{"formula": "amorphous InGaZnO4 with a low mass density of 4.75 g cm⁻³", "case": "In atom (bonded to 5 O at 1.99 to 2.41 Å), pristine, quenched model 2", "xc": "r²SCAN with semicore states", "remark": "such values missed their lab check, which had only other elements; a learned potential made the glass", "¹¹⁵In nuclear quadrupole coupling constant (C_Q) [MHz]": -346}